Compound & System & Theory & Remark & Result \\
\hline
the aqueous cleavage of the Si-N bond of Si(NH2)2(OH)-NHSiH3 (a cluster model of silicon nitride) by water (helped by F⁻) & 3 further explicit waters, etchant at 1 mol/L, associative path & PBE0-D3(BJ)/SMD//B3LYP-D4 & this method missed its lab check & Gibbs free energy of the fourth intermediate (adduct) relative to the separated reactants at 25 °C 22.6 kJ mol⁻¹; relative Gibbs energy of transition state 5 (Si–N scission, 25 °C, separated reactants = 0) 41.1 kJ mol⁻¹; ΔG(separated reactants → product complex) at 25 °C -13.8 kJ mol⁻¹ \\
Si–O bond cleavage in SiF₃-OSi(OH)₃ (a cluster model of SiO₂) by aqueous F⁻ in the presence of NH₄⁺ & 3 further explicit waters, etchant at 1 mol/L, its parts already together, associative path & r2SCAN-D4/SMD//B3LYP-D4 & this method missed its lab check & Gibbs free energy of the fourth intermediate (adduct) relative to the separated reactants at 25 °C -10.6 kJ mol⁻¹; relative Gibbs energy of transition state 5 (Si–O scission, 25 °C, separated reactants = 0) -8.8 kJ mol⁻¹; ΔG(separated reactants → product complex) at 25 °C -35.0 kJ mol⁻¹ \\
H₃PO₄-aided reaction of Si(NH₂)F₂-N(SiH₃)₂ (SiN cluster model) with liquid water to break the Si-N bond & 3 further explicit waters, etchant at 1 mol/L, associative path & ωB97M-V/SMD//B3LYP-D4 & this method missed its lab check & Gibbs free energy of the fourth intermediate (adduct) relative to the separated reactants at 25 °C -21.4 kJ mol⁻¹; relative Gibbs energy of TS5 (H transfer, 25 °C, separated reactants = 0) 21.6 kJ mol⁻¹; Gibbs energy change from the separated reactants to the fifth intermediate (adduct) at 25 °C -7.4 kJ mol⁻¹; TS6 Gibbs energy vs. free reactants (Si-N bond rupture, 25 °C) 18.9 kJ mol⁻¹; ΔG(separated reactants → product complex) at 25 °C -48.0 kJ mol⁻¹ \\
H₃PO₄-assisted hydrolysis of the Si–N bond in the silicon oxynitride cluster model Si(OSiH₃)(NH₂)₂-NHSiH₃ in aqueous solution & 3 further explicit waters, etchant at 1 mol/L, associative path & ωB97M-V/SMD//B3LYP-D4 & this method missed its lab check & Gibbs free energy of the fourth intermediate (adduct) relative to the separated reactants at 25 °C -44.7 kJ mol⁻¹; relative Gibbs energy of transition state 5 (Si–O scission, 25 °C, separated reactants = 0) -21.0 kJ mol⁻¹; Gibbs energy change from the separated reactants to the fifth intermediate (adduct) at 25 °C -44.1 kJ mol⁻¹; Gibbs energy of the sixth transition state relative to the separated reactants (2 H transfers, 25 °C) 1.2 kJ/mol; G(Int6, adduct) − G(separated reactants) at 25 °C -6.0 kJ mol⁻¹; Gibbs energy of the seventh transition state relative to the separated reactants (H transfer, 25 °C) -3.7 kJ/mol \\
HF-induced splitting of GeF₃-SnH₃ (GeSn model cluster) at its Ge–Sn bond under aqueous conditions & 3 further explicit waters, etchant at 1 mol/L, associative path & LC-ωPBE-D3(BJ)/SMD//B3LYP-D4 & this method missed its lab check & Gibbs energy of the fourth intermediate relative to the separated reactants (with the bond broken and a new group on the center, 25 °C) 188.0 kJ/mol; ΔG(separated reactants → product complex) at 25 °C 19.9 kJ mol⁻¹ \\
Si–O scission by HF(aq) in the SiF₃-OAs(OH)₂ cluster representing As-doped oxide & 3 further explicit waters, etchant at 1 mol/L, associative path & r2SCAN-D4/SMD//B3LYP-D4 & this method missed its lab check; a structure keeps a stray imaginary mode & Gibbs free energy of the fourth intermediate (adduct) relative to the separated reactants at 25 °C 4.5 kJ mol⁻¹ \\
aqueous cleavage of the Si-O bond of Si(OH)3-OAl(OH)3⁻ (a cluster model of a silicate of Al) by HF with H3O⁺ & 3 further explicit waters, etchant at 1 mol/L, its parts already together, associative path & LC-ωPBE-D3(BJ)/SMD//B3LYP-D4 & this method missed its lab check; includes the metal's uptake of water; the metal may hold too few waters; forms with a further bridge, which can be much lower, were left out & Gibbs free energy of the fourth intermediate (adduct) relative to the separated reactants at 25 °C -13.5 kJ mol⁻¹; relative Gibbs energy of transition state 5 (Si–O scission, 25 °C, separated reactants = 0) -5.5 kJ mol⁻¹; ΔG(separated reactants → product complex) at 25 °C -22.1 kJ mol⁻¹ \\
aqueous cleavage of the Si-O bond of SiF2-O in the ring SiF2O(SiH2O)3 (a cluster model of SiO2) by HF & 3 further explicit waters, etchant at 1 mol/L, associative path & ωB97M-V/SMD//B3LYP-D4 & this method missed its lab check & Gibbs free energy of the fourth intermediate (adduct) relative to the separated reactants at 25 °C 25.0 kJ mol⁻¹; free energy of the Si–O bond-breaking transition state TS4 relative to the isolated reactants at 25 °C 37.0 kJ mol⁻¹; ΔG(separated reactants → product complex) at 25 °C 26.4 kJ mol⁻¹ \\
cleavage of the Si–N bond of the silicon nitride cluster model Si(NH₂)₂F-NHSiH₃ by HF in aqueous solution & 2 further explicit waters, etchant at 1 mol/L, associative path & ωB97M-V/SMD//B3LYP-D4 & this method missed its lab check & Gibbs free energy of the fourth intermediate (adduct) relative to the separated reactants at 25 °C -46.9 kJ mol⁻¹; ΔG(separated reactants → product complex) at 25 °C -107.6 kJ mol⁻¹ \\